[r2SCAN meta-GGA] Li3AlSiO5 (space group Pna21): formation enthalpy = -2.84 eV atom⁻¹
[r2SCAN+U] SrLaMnSbO6 (space group Pc): bulk modulus B_0 = 143 GPa